Calculated properties

compound	symmetry	functional	formation energy per atom [eV atom⁻¹]
bismuth indate	Cm, monoclinic	PBEsol	-1.38
Sc6AgAuIn4	I4/mmm	PBEsol	-0.53